an adsorbed molybdenum cluster of 2 atoms on single-layer WS2 (best structure from the search, no reaction with the substrate) was studied in HSE06+D3(BJ)//r²SCAN+rVV10 (remark: the same calculation in r2SCAN+rVV10 missed its lab check), where its E_b/n relative to isolated adatoms (positive = attractive) equals 0.99 eV, its E_(N−1) + E_1 − E_N (adsorbed clusters and isolated adatom) equals 1.98 eV and its E_b/n relative to isolated gas-phase atoms (positive = bound) equals 2.04 eV.
Rh ad-cluster of 6 atoms on Ru(0001) (best structure from the search, no reaction with the substrate) was studied in RPBE (remark: the same calculation in r2SCAN+rVV10 missed its lab check), where its E_b/n relative to isolated adatoms (positive = attractive) equals 0.39 eV, its E_(N−1) + E_1 − E_N (adsorbed clusters and isolated adatom) equals 0.71 eV, its energy per atom relative to the bulk metal equals 0.22 eV, its E_b/n relative to isolated gas-phase atoms (positive = bound) equals 4.76 eV and its fragmentation energy into adsorbed clusters of 3 and 3 atoms equals 1.05 eV.
Ni_6 on hydroxylated α-Al2O3(0001) (15.3 bridging OH nm⁻²) (best structure from the search, no reaction with the substrate) was studied in HSE06+D3(BJ)//r²SCAN+rVV10 (remark: the same calculation in r2SCAN+rVV10 missed its lab check; the flat form isn't level), where its E_b/n relative to isolated adatoms (positive = attractive) equals 1.24 eV, its E_b/n relative to isolated gas-phase atoms (positive = bound) equals 2.26 eV and its fragmentation energy into adsorbed clusters of 4 and 2 atoms equals 2.62 eV.
a 2-atom Sb cluster on bare TiN(111), ending in Ti (lowest form found, unreacted with the surface) was studied in RPBE (remark: the same calculation in r2SCAN+rVV10 missed its lab check; the program warned about an electronic state; the slab's magnetism may be an artefact), where its E_b/n relative to isolated adatoms (positive = attractive) equals 0.00 eV and its E_(N−1) + E_1 − E_N (adsorbed clusters and isolated adatom) equals 0.00 eV.